DFT results

## 4H-SiC in P63mc, Ti on Si's site next to interstitial F, 4H polytype, charge 0, spin 1/2, on the quasi-cubic site of Si, about Cs symmetry, nucleus: Si with 4 C at 1.81 to 1.96 Å and 1 Ti at 2.58 Å, 2.58 Å from the atom with the most spin
HSE06 hybrid DFT results
remark: this charge is never the stable one; rough, as it's sensitive to the k-mesh; the isotropic part lacks core polarization
principal ²⁹Si hyperfine value (smallest in size): -0.07 MHz
principal ²⁹Si hyperfine value (middle in size): -0.70 MHz
principal ²⁹Si hyperfine value (largest in size): -3.12 MHz

## Si (elemental silicon), nearest-neighbor Al_Si–Au_Si pair, charge 0, spin 1, about C3v symmetry, nucleus: Si with 4 Si at 2.34 to 2.36 Å, 3.91 Å from the atom with the most spin, mean of 6 alike
HSE06 hybrid DFT results
remark: the ground state is unsure; the isotropic part lacks core polarization
principal ²⁹Si hyperfine value (smallest in size): -0.97 MHz
principal ²⁹Si hyperfine value (middle in size): -1.17 MHz
principal ²⁹Si hyperfine value (largest in size): -6.99 MHz

## beta-trisilicon tetranitride, Ir_i, charge 0, spin 1/2, about C1 symmetry, nucleus: Si with 4 N at 1.73 to 1.75 Å, 3.18 Å from the atom with the most spin
HSE06 hybrid DFT results
remark: the isotropic part lacks core polarization
principal ²⁹Si hyperfine value (smallest in size): 0.90 MHz
principal ²⁹Si hyperfine value (middle in size): 2.23 MHz
principal ²⁹Si hyperfine value (largest in size): 2.37 MHz